First-principles data

Within RPA@r2SCAN, WPd2Cd [R-3m] is found to have a formation energy per atom of -0.03 eV per atom. VPd2 [Immm] was studied in GGA-PBEsol, where its formation energy per atom equals -0.31 eV per atom.